First-principles data

The reaction Fe(CO)5 → Fe(CO)4* + CO (neutral ligand's displacement) on (0001)-oriented α-Al₂O₃ with a hydroxylated surface, 15.3 bridge-bonded OH per nm² (1.37 nm² supercell) was studied in r²SCAN+rVV10, where its Bader charge of the reacting O atom at the transition state equals -1.46 e, its Bader charge of the reacting Fe atom at the transition state equals 0.86 e and its Bader charge of the reacting C atom at the transition state equals 1.15 e.